{"formula": "initially bare amorphous InGaZnO4, after adsorbing 12.0 HBr per nm²", "case": "1.16 nm² cell", "xc": "r2SCAN+rVV10", "remark": "a rebuilt layer, which a real surface needn't reach; one patch of a glass that a learned potential made", "mean net atomic charge (Bader) of added Br with 1 Zn neighbours [e]": -0.59, "average Br–Zn bond length of added Br bonded to 1 Zn [angstrom]": 2.350}
{"formula": "β-Si3N4(10-10) (NH2: 4.5 nm⁻², NH: 4.5 nm⁻²)", "case": "band of the symmetric C-H stretch of CH3 bonded to N (the lower in wavenumber of 2 such; one mode per cell) at the reacting site after the step N-H* + Hf(NMe2)4 → N-Hf(NMe2)3* + HNMe2, computational cell 1.3 nm² in area", "xc": "r2SCAN+rVV10", "remark": "such values missed their lab check in r2SCAN+rVV10; the product may have lower forms", "harmonic vibrational frequency [1/cm]": 2866, "anharmonic wavenumber estimated from a Morse potential [1/cm]": 2738, "harmonic band position after H → D exchange [1/cm]": 2062}
{"formula": "amorphous oxide with a metal composition of In:Ga:Zn = 1:3:6", "case": "Ga atom (with a share of the trapped electrons; neighbours O at 1.85, 1.95, 1.95 and 2.12 Å; nearest metal In at 2.74 Å; 1.94 Å from the defect) at an O vacancy with one H 2.4 Å away (charge -1; as H on metal; the missing O was bonded to 2 In, 1 Ga and 1 Zn; the metals nearest to the vacant site are In at 1.7 Å, Ga at 1.9 Å, Zn at 2.3 Å, In at 2.6 Å and Zn at 3.4 Å)", "xc": "r²SCAN", "remark": "a learned potential made the glass; it may ionize in a larger cell; metals trap two of the electrons, and in HSE06 such forms are almost never as stable as charge +1", "gain ΔN_s in sphere-integrated s-state occupation, referenced to the same atom in the defect-free system": 0.06}
{"formula": "methanol adsorbed on clean IrO2(110)", "case": "intact molecule, surface coverage 0.83 nm^-2", "xc": "r2SCAN+rVV10", "remark": "the thin slab distorts", "sum of the net atomic Bader charges over the adsorbate [e]": 0.16, "ΔΦ_ads [eV]": -0.55}
{"formula": "indium gallium oxide (amorphous, 2 In per 1 Ga)", "case": "O atom (bonded to 3 Ga; 2.67 Å from the defect) at an O vacancy holding two H (charge 0; as two H on metals; the missing O was bonded to 2 In and 2 Ga; nearest metals Ga at 2.0 Å, Ga at 2.0 Å, In at 2.6 Å, In at 2.6 Å and Ga at 3.5 Å)", "xc": "HSE06 on r2SCAN geometries", "remark": "such values missed their lab check; a learned potential made the glass", "nuclear quadrupole coupling constant C_Q of ¹⁷O [MHz]": 5.44}
{"formula": "tetragonal PbTiO3", "case": "Sr at the Ti position, each chemical potential set to the energy per atom of the pure element", "xc": "HSE", "remark": "a hybrid suits this metal reservoir poorly; not checked against measurements", "formation energy with the Fermi level at midgap [eV]": 3.70, "thermodynamically stable charge state at E_F = E_VBM + E_g/2 [e]": -2, "formation energy at the VBM for charge state 0 [eV]": 6.15, "formation energy at the VBM for charge state -2 [eV]": 6.81}
{"formula": "Al5 W1", "sg": "#182", "case": "Al monovacancy paired with a C interstitial, V_Al at Wyckoff 2d", "xc": "PBEsol + defect scattering theory", "remark": "not checked against measurements; only the initial slope, as a whole at.% may add far less", "Δρ_0,avg/c in the dilute limit [μΩ cm per at.%]": 50.6}
{"formula": "titanium substituting for silicon with added hydrogen close to the interface between Si4O5N2 and Si(001)", "case": "Si side of interface 1, d = 3.1 Å", "xc": "r²SCAN", "remark": "one site in one model; not checked against measurements", "energy released on binding a free H atom, with the defect in charge state 0 both before and after [eV]": 2.08, "energy released on binding a free H atom, with the defect in charge state -1 both before and after [eV]": 2.21, "H binding energy with respect to the isolated atom, Fermi energy at the centre of the Si band gap (positive if binding is favourable) [eV]": 2.08, "E_b vs. free H atom (E_F = E_C of Si, positive if bound) [eV]": 2.20}